Formula  Method  Remark  Result
Ca on ZnSe(001)  r2SCAN with HSE06 band edges  this method failed a lab check: a barrier's change between two contacts on one III–V crystal; this method failed a lab check: a barrier's change between two nitrides or other such compounds on Si or Ge  n-type SBH -0.234 eV; p-type SBH 2.53 eV
chalcopyrite AgAlTe2  DD-r2SCANH with spin-orbit coupling  -  offset of the lowest direct gap above the band gap computed with DD-r²SCANH 0.00 eV
Fm-3m LaP(100) on Fd-3m Ge(100)  r2SCAN+rVV10 with HSE06 band edges  -  ΔE_v (LaP relative to Ge) -0.838 eV; ΔE_c (LaP relative to Ge) -1.43 eV
hexagonal CuAlO2 (10-10)/tetragonal BaHfN2 (001) interface  r2SCAN+rVV10  -  work of separation 0.736 J/m²; shortest nearest-neighbour distance across the interface 1.77 Å; interface dipole barrier 1.16 eV
rhombohedral BaTiO3 (11-20)/cubic Si (100) heterostructure, lattice match 4  r2SCAN+rVV10 with HSE06 band edges  -  ΔE_v (BaTiO3 relative to Si) -3.54 eV; ΔE_c (BaTiO3 relative to Si) -0.987 eV
Os (0001)–ZrO2-terminated cubic perovskite-structured BaZrO3 (001) interface  r2SCAN+rVV10  this method failed a lab check: a work of adhesion's change between two substrates  work of separation 1.27 J/m²; work of adhesion (limited to the metal's work of cohesion) 1.27 J/m²; wetting angle θ 131 °
orthorhombic Nb3B4 (001)/cubic CsPbCl3 (110) interface  r2SCAN+rVV10  -  shortest nearest-neighbour distance across the interface 2.48 Å; interface dipole barrier -0.459 eV
tetragonal KGa3 (112)/cubic Si (100) interface  r2SCAN+rVV10  -  shortest nearest-neighbour distance across the interface 2.43 Å; interface dipole barrier -1.28 eV